{"compound": "B2 AgZn", "method": "r2SCAN meta-GGA", "minimum silver–zinc bond distance d_min [Å]": 2.72}
{"compound": "Ag2 O7 S2", "space_group": "No. 2", "method": "r2SCAN meta-GGA", "minimum sulfur–oxygen bond distance d_min [Å]": 1.44, "minimum silver–oxygen bond distance d_min [Å]": 2.44}
{"compound": "CeBiOS2", "space_group": "P4/nmm", "method": "r2SCAN+rVV10", "minimum cerium–oxygen bond distance d_min [Å]": 2.35, "minimum bismuth–sulfur bond distance d_min [Å]": 2.55}
{"compound": "Ba2 Cl1 F7 Zn2", "space_group": "No. 11", "method": "r2SCAN meta-GGA", "minimum zinc–fluorine bond distance d_min [Å]": 1.99, "minimum zinc–chlorine bond distance d_min [Å]": 2.51, "minimum barium–fluorine bond distance d_min [Å]": 2.64}
{"compound": "As1 Ti1 Zr1", "space_group": "No. 139", "method": "r2SCAN meta-GGA", "shortest Ti–Ti bond length [Å]": 2.67, "minimum titanium–arsenic bond distance d_min [Å]": 2.69, "minimum zirconium–arsenic bond distance d_min [Å]": 2.77}
{"compound": "Cu1 Fe2 In1 Se4", "space_group": "No. 121", "method": "r2SCAN meta-GGA", "minimum copper–selenium bond distance d_min [Å]": 2.41, "minimum iron–selenium bond distance d_min [Å]": 2.45, "minimum indium–selenium bond distance d_min [Å]": 2.61}
{"compound": "In1 S1 Se1", "space_group": "No. 14", "method": "r2SCAN+rVV10", "shortest Se–Se bond length [Å]": 2.38, "minimum indium–sulfur bond distance d_min [Å]": 2.49}
{"compound": "Hg2 Mg1 Se3", "space_group": "No. 44", "method": "r2SCAN+rVV10", "minimum magnesium–selenium bond distance d_min [Å]": 2.56, "minimum mercury–selenium bond distance d_min [Å]": 2.66}
{"compound": "Al4 Mn1 Ni2", "space_group": "No. 166", "method": "r2SCAN meta-GGA", "minimum nickel–aluminum bond distance d_min [Å]": 2.41, "minimum manganese–aluminum bond distance d_min [Å]": 2.57}
{"compound": "In3PO4", "space_group": "P63", "method": "r2SCAN meta-GGA", "minimum phosphorus–oxygen bond distance d_min [Å]": 1.55, "minimum indium–oxygen bond distance d_min [Å]": 2.39}
{"compound": "Al1 Cr4 Cu1 S8", "space_group": "No. 216", "method": "r2SCAN meta-GGA", "minimum aluminum–sulfur bond distance d_min [Å]": 2.27, "minimum copper–sulfur bond distance d_min [Å]": 2.29, "minimum chromium–sulfur bond distance d_min [Å]": 2.37}
{"compound": "suolunite (Ca2Si2O5(OH)2·H2O)", "space_group": "Fdd2", "method": "r2SCAN meta-GGA", "minimum hydrogen–oxygen bond distance d_min [Å]": 0.99, "minimum silicon–oxygen bond distance d_min [Å]": 1.59, "minimum calcium–oxygen bond distance d_min [Å]": 2.29}
{"compound": "Cr1 Rh2 Te4", "space_group": "No. 12", "method": "r2SCAN meta-GGA", "minimum rhodium–tellurium bond distance d_min [Å]": 2.65, "minimum chromium–tellurium bond distance d_min [Å]": 2.79}
{"compound": "Al2 Hf1 O5", "space_group": "No. 63", "method": "r2SCAN meta-GGA", "minimum aluminum–oxygen bond distance d_min [Å]": 1.81, "minimum hafnium–oxygen bond distance d_min [Å]": 1.99}
{"compound": "La2 O5 S2 Ti2", "space_group": "No. 139", "method": "r2SCAN meta-GGA", "minimum titanium–oxygen bond distance d_min [Å]": 1.79, "minimum lanthanum–oxygen bond distance d_min [Å]": 2.55, "minimum lanthanum–sulfur bond distance d_min [Å]": 2.89}
{"compound": "Ba4 O8 Rh1 Sb1", "space_group": "No. 65", "method": "r2SCAN meta-GGA", "minimum antimony–oxygen bond distance d_min [Å]": 1.99, "minimum rhodium–oxygen bond distance d_min [Å]": 2.08, "minimum barium–oxygen bond distance d_min [Å]": 2.60}
{"compound": "Ge2 Ni2 Yb1", "space_group": "No. 139", "method": "r2SCAN meta-GGA", "minimum nickel–germanium bond distance d_min [Å]": 2.33, "minimum ytterbium–germanium bond distance d_min [Å]": 3.11}
{"compound": "Ga1 In1 Te3", "space_group": "No. 9", "method": "r2SCAN+rVV10", "minimum gallium–tellurium bond distance d_min [Å]": 2.57, "minimum indium–tellurium bond distance d_min [Å]": 2.73}
{"compound": "FeTiO3", "space_group": "Cc", "method": "r2SCAN+U", "minimum titanium–oxygen bond distance d_min [Å]": 1.85, "minimum iron–oxygen bond distance d_min [Å]": 2.01}
{"compound": "Ge1 Na1 Nd3 S7", "space_group": "No. 173", "method": "r2SCAN meta-GGA", "minimum germanium–sulfur bond distance d_min [Å]": 2.18, "minimum sodium–sulfur bond distance d_min [Å]": 2.74, "minimum neodymium–sulfur bond distance d_min [Å]": 2.88}
{"compound": "Ge1 Li1 Nd1 O4", "space_group": "No. 60", "method": "r2SCAN meta-GGA", "minimum germanium–oxygen bond distance d_min [Å]": 1.75, "minimum lithium–oxygen bond distance d_min [Å]": 1.99, "minimum neodymium–oxygen bond distance d_min [Å]": 2.37}
{"compound": "La6 Mg1 S14 Sn2", "space_group": "No. 143", "method": "r2SCAN meta-GGA", "minimum tin–sulfur bond distance d_min [Å]": 2.35, "minimum magnesium–sulfur bond distance d_min [Å]": 2.63, "minimum lanthanum–sulfur bond distance d_min [Å]": 2.85}
{"compound": "B1 K1 O2", "space_group": "No. 167", "method": "r2SCAN meta-GGA", "minimum boron–oxygen bond distance d_min [Å]": 1.31, "minimum potassium–oxygen bond distance d_min [Å]": 2.76}
{"compound": "Ag2IF·H2O", "space_group": "No. 4", "method": "r2SCAN+rVV10", "minimum oxygen–hydrogen bond distance d_min [Å]": 0.99, "minimum hydrogen–fluorine bond distance d_min [Å]": 1.53, "minimum silver–oxygen bond distance d_min [Å]": 2.30, "minimum silver–fluorine bond distance d_min [Å]": 2.34, "minimum silver–iodine bond distance d_min [Å]": 2.77}
{"compound": "scheelite-type YVO4", "space_group": "I41/a", "method": "r2SCAN meta-GGA", "minimum vanadium–oxygen bond distance d_min [Å]": 1.72, "minimum yttrium–oxygen bond distance d_min [Å]": 2.35}
{"compound": "Mg2Ni3P", "space_group": "R-3m", "method": "r2SCAN meta-GGA", "minimum nickel–phosphorus bond distance d_min [Å]": 2.29, "minimum magnesium–nickel bond distance d_min [Å]": 2.65}
{"compound": "Eu1 Ir1 P1", "space_group": "No. 198", "method": "r2SCAN meta-GGA", "minimum iridium–phosphorus bond distance d_min [Å]": 2.27, "minimum europium–phosphorus bond distance d_min [Å]": 3.02}
{"compound": "Mg1 O9 Sb2 Sr3", "space_group": "No. 164", "method": "r2SCAN meta-GGA", "minimum antimony–oxygen bond distance d_min [Å]": 1.92, "minimum magnesium–oxygen bond distance d_min [Å]": 2.04, "minimum strontium–oxygen bond distance d_min [Å]": 2.77}
{"compound": "Ca3 In1 P3", "space_group": "No. 62", "method": "r2SCAN meta-GGA", "minimum indium–phosphorus bond distance d_min [Å]": 2.57, "minimum calcium–phosphorus bond distance d_min [Å]": 2.84}
{"compound": "Ba1 Mo2 O8 Tl2", "space_group": "No. 166", "method": "r2SCAN meta-GGA", "minimum molybdenum–oxygen bond distance d_min [Å]": 1.76, "minimum barium–oxygen bond distance d_min [Å]": 2.76, "minimum thallium–oxygen bond distance d_min [Å]": 2.81}
{"compound": "Ag1 Al1 Si1 Te4", "space_group": "No. 82", "method": "r2SCAN+rVV10", "minimum silicon–tellurium bond distance d_min [Å]": 2.53, "minimum aluminum–tellurium bond distance d_min [Å]": 2.64, "minimum silver–tellurium bond distance d_min [Å]": 2.78}
{"compound": "Cr1 Ge1 O6 Sb1", "space_group": "No. 102", "method": "r2SCAN+U", "minimum germanium–oxygen bond distance d_min [Å]": 1.89, "minimum chromium–oxygen bond distance d_min [Å]": 1.97, "minimum antimony–oxygen bond distance d_min [Å]": 1.98}